When Ba7CaO24Pb8 in Pm-3m is calculated with PBE, the ΔH_f is -1.63 eV atom⁻¹. We ran HSE06 on GeO4Sn in C2 and found that its computed E_g^dir is 4.157 eV. We ran LDA on CrTe2 in Pa-3 (remark: doubtful: differences from other cells or methods may come from unequal k-meshes, smearings or other settings) and found that its spin polarization near E_F is -19.49 %. We ran PBEsol on MgMo2Nb in P2/m and found that its atomic volume is 16.4 Å³ per atom. We ran PBEsol on As5ScV3 in P-62m (under 4 GPa pressure) and found that its volume change is -5.196 %. When hexagonal InGaO3 in P63/mmc (+3% uniaxial strain along [0001]) is calculated with r²SCAN+rVV10, the harmonic average of the effective mass of holes over crystal directions is 1.758 m₀. We ran PBEsol on Al4As3Sb in Amm2 and found that its K_0 is 66 GPa. When Si2SnGe in P-4m2 is calculated with PBEsol, the ΔH_f is 0.11 eV atom⁻¹. We ran HSE06@PBE on BaPbZr2O6 in P4/mmm (at 5 GPa) and found that its computed band-gap energy is 4.86 eV. We ran GW (G0W0 from PBE) on trilithium arsenide in P63/mmc (cell parameters taken from Li3P) and found that its computed E_g^dir is 2.836 eV. When CrN2Ti in P4/mmm is calculated with r²SCAN+rVV10, the net spin moment is 0.63 μ_B/atom. We ran r2SCAN on Sb2S2Te in I4/mmm (at 3 GPa) and found that its atomic volume is 24.4 Å³ per atom.